Calculated properties

r²SCAN run on m-HfO2(001), bare and reconstructed, then with O replaced by 2 Cl at 2.8 per nm², recoil ejection of HfCl2 from the surface, HfCl2 kicked as a unit along the outward surface normal, shared ligands included, bound by 3 Hf-O and 2 Cl-Hf bonds, Hf 2.27 Å below the topmost atom, 1.06 nm² supercell, T = 0 K (remark: not checked against measurements) finished: energy required to fully detach neutral HfCl2 without re-optimisation of either fragment = 14.94 eV